Computed values

* bare (0001) surface of α-Al2O3, Cl atom (bonded to Hf, and to Al of the surface; Cl-Hf 2.56 Å, Cl-surface Al 2.29 Å) of intact adsorbed HfCl4, coverage 0.73 per nm²: r²SCAN ΔSCF on r²SCAN+rVV10 geometries (remark: its lab check passed, but had no case like this; at best metastable, as a reacted form is lower) Cl 2p3/2 BE (vs. E_vac of the adsorbate-free surface, one-point calibration to experiment) 205.15 eV
* pristine RuAl(110), Cl atom (bonded to Al) of intact adsorbed AlCl3, coverage 1.00 per nm²: RPBE ΔSCF on r²SCAN+rVV10 geometries (remark: its lab check passed, but had no case like this; at best metastable, as a reacted form is lower) Cl 2p3/2 core-level binding energy relative to EF (calibrated against one experimental peak) 198.55 eV
* α-cristobalite SiO2(101) with 4.9 single silanols per nm², Cl atom (in AlClHO; bonded to Al) of the adsorbed product of the step O-AlCl2* + H2O → O-AlCl(OH)* + HCl (earlier: AlCl3 monomer binds at O-H and loses Cl as HCl), coverage 0.61 per nm²: HSE06 ΔSCF on r²SCAN+rVV10 geometries (remark: its lab check passed, but had no case like this; the product may have lower forms) Cl 2p3/2 BE (vs. E_vac of the adsorbate-free surface, one-point calibration to experiment) 205.14 eV
* O(2×2)/Ru(0001) surface with hcp-site O at 1/4 ML coverage, Cl atom (bonded to B) of intact adsorbed BCl3, coverage 0.99 per nm²: RPBE ΔSCF on r²SCAN+rVV10 geometries (remark: its lab check passed, but had no case like this; at best metastable, as a reacted form is lower) Cl 2p3/2 core-level binding energy relative to EF (calibrated against one experimental peak) 198.76 eV
* bare Si(100), with buckled dimers (p(2×2)), Cl atom (bonded to Si of the surface) of reacted SiHCl3 (split into Cl2HSi (on Si) and Cl (on Si)), coverage 0.85 per nm²: HSE06 ΔSCF on r²SCAN+rVV10 geometries (remark: its lab check passed, but had no case like this; other products may be lower) Cl 2p3/2 BE (vs. E_vac of the adsorbate-free surface, one-point calibration to experiment) 204.00 eV
* bare monoclinic-phase HfO2 (-111) substrate, Cl atom (bonded to Hf, and to 2 Hf of the surface) of intact adsorbed HfCl4, coverage 0.76 per nm²: HSE06 ΔSCF on r²SCAN+rVV10 geometries (remark: its lab check passed, but had no case like this; partly dissociated, with a bond stretched by over 18%) Cl 2p3/2 BE (vs. E_vac of the adsorbate-free surface, one-point calibration to experiment) 203.83 eV